First-principles data

Formula; Case; Method; Electron work function [eV]; observed
(111)-oriented epsilon-CoSi surface; outermost layer Co, subsurface 3 Si; r2SCAN; 4.74; CoSi (P213): work function = 4.87 eV (polycrystal)